First-principles data

alpha-Al2O3 in R-3c, C on Al's site, net spin 1 μB at charge 0 and 0 μB at charge -1 / r2SCAN meta-GGA (remark: it has rearranged away from the named sites; such energies were too low in their lab check) / Eem^vert (e⁻ capture, initial q = 0) 0.27 eV / Franck-Condon photoionization energy for electron release from charge -1 5.59 eV / Eem^vert (h⁺ capture, initial q = -1) 1.56 eV / vertical optical ionization energy, hole to the valence band, initial charge state 0 6.88 eV
single titanium adatom on ruthenium (0001) subjected to 3% in-plane biaxial compression / transition-state theory on RPBE with r2SCAN+rVV10's prefactor (remark: not checked against measurements) / adatom hop rate per path along the easy diffusion direction at 25 °C 8.2e+06 s⁻¹ / adatom hop rate per path along the easy diffusion direction at 100 °C 1.1e+08 s⁻¹ / adatom hop rate per path along the easy diffusion direction at 250 °C 2.1e+09 s⁻¹ / adatom hop rate per path along the easy diffusion direction at 400 °C 1.1e+10 s⁻¹
a-InGaZnO (In:Ga:Zn = 10:1:1), O atom (bonded to 3 In; to 4 In without the defect; 3.04 Å from the defect) at an O vacancy holding one H (charge +1; as H on metal; the missing O was bonded to 3 In and 1 Ga; nearest metals Ga at 1.9 Å, In at 2.3 Å, In at 2.5 Å, In at 2.8 Å and In at 3.5 Å) / r2SCAN meta-GGA (remark: such values missed their lab check; a learned potential made the glass) / ¹⁷O quadrupole coupling constant (C_Q) 3.44 MHz / EFG tensor asymmetry 0.81
gaseous BMe2(OtBu), name: (tert-butoxy)dimethylborane / G0W0@ωB97X-D3(BJ)//ωB97X-D3(BJ) / vertical ionization energy from occupied level 7 (counted from the HOMO, degenerate levels as one) 14.1 eV / vertical ionization energy from occupied level 8 (counted from the HOMO, degenerate levels as one) 14.5 eV / vertical ionization energy from occupied level 9 (counted from the HOMO, degenerate levels as one) 14.9 eV / vertical ionization energy from occupied level 10 (counted from the HOMO, degenerate levels as one) 15.7 eV / vertical ionization energy from occupied level 11 (counted from the HOMO, degenerate levels as one) 16.7 eV / vertical ionization energy from occupied level 12 (counted from the HOMO, degenerate levels as one) 19.4 eV
O vacancy with 2 N in place of 2 O beside it near the interface of monoclinic HfO2(001) on amorphous SiO2, at a depth of 0.7 Å in monoclinic HfO2 from interface 1 / HSE06 hybrid DFT (remark: one site in one model) / net spin moment of the cell at charge +3 1 Bohr magnetons / largest Hirshfeld atomic magnetic moment, on N, in charge state +3 0.52 Bohr magnetons
MoH2Cl3 + H2 → MoH3Cl2 + HCl (gas-phase protonolysis) / ωB97X-D3(BJ) / length of the reacting Mo–Cl bond in the first reactant 2.25 Å / Mayer's bond order for the reacting molybdenum-chlorine bond in the first-listed reactant 1.08 / atomic charge of Mo in the first reactant from Hirshfeld population analysis 0.56 e / reacting H–H bond distance in reactant 2 0.76 Å / Mayer bond order of the reactive hydrogen–hydrogen bond in reactant 2 1.00
interstitial H in amorphous Ga-Zn oxide (Ga:Zn = 1:2), 156-atom sample no. 6, Fermi level at the conduction band minimum, against ½H2 / HSE06 (relaxed in HSE06) (remark: a learned potential made the glass; the activation energy is too high, to judge by measurements) / E_f + Em (lowest formation energy, long-range migration barrier), q = +1 0.66 eV
single Re atom on unsupported 1H-phase TaS2 monolayer with one substitutional O at an upper-face S site / RPBE on rev-vdW-DF2 geometries (remark: the same calculation in r2SCAN+rVV10 missed its lab check) / −ΔE_ads at the most stable site, relative to the free atom 5.68 eV / transition-state energy for penetration relative to the free atom -2.14 eV / ΔE at the most stable site, relative to an adatom on the defect-free sheet -0.57 eV / energy of the penetration transition state referenced to the adatom on the pristine sheet 2.97 eV
Bi atom inserted into amorphous Hf41Si11N48, relaxed from the largest voids, site-averaged / r2SCAN meta-GGA (remark: this method missed its lab check; a learned potential made the glass; single hops understate the barrier to diffusion) / lowest barrier for a single hop 1.37 eV / insertion energy at the transition state of the easiest hop, with respect to bulk Bi 3.35 eV
IGZO in P2/m, pair made of an O self-interstitial and a substitutional Hf impurity at the In site, ordered cation arrangement, at the In site with 6 O nearest neighbours, mean distance 2.19 Å, net magnetization 0 μB in charge state +1 and 1 μB in charge state 0, metastable structure in charge state +1 / HSE06 hybrid DFT (remark: a lower electronic state was found; one charge is never the lowest (negative U); from an extrapolated curve; such barriers missed their lab check, and real ones can be far lower) / Marcus-theory energy barrier to electron capture, initial charge +1 0.48 eV / Marcus barrier for hole capture in charge state 0 0.02 eV
substitutional Co at a site 5.4 Å below the Cu(100) surface / rev-vdW-DF2 (remark: a lower magnetic state may have been missed) / height of Co relative to the top atomic plane of the clean surface -5.37 Å / off-site displacement of Co 0.01 Å / shortest d(Co–Cu) 2.53 Å / atoms-in-molecules (AIM) charge of cobalt -0.01 e / greatest distance moved by a host atom 0.03 Å
a-InGaZnO (In:Ga:Zn = 1:1:4), O atom (bonded to 1 In, 1 Ga and 1 Zn; to 1 In, 2 Ga and 1 Zn without the defect; 2.95 Å from the defect) at interstitial H (charge +1; as a hydroxyl; nearest metals Zn at 2.4 Å, Ga at 2.4 Å, Zn at 2.6 Å, In at 2.7 Å and Ga at 3.3 Å) / r2SCAN meta-GGA (remark: not checked against measurements; a learned potential made the glass; includes a lasting rearrangement of the glass; without the cell's charged background, about 0.2 eV higher per unit of positive charge; with the core hole its sign may differ) / initial-state ΔBE(O 1s) vs. the O mean in the defect-free film -0.10 eV / initial-state contribution to the O 1s binding energy shift, referenced to the same atom with no defect present -0.36 eV